DFT results

DFT (r2SCAN) run on Mo8Ti (C2/m, No. 12), (100) slab, 18.0 Å thick film finished: vacuum work function = 4.0 eV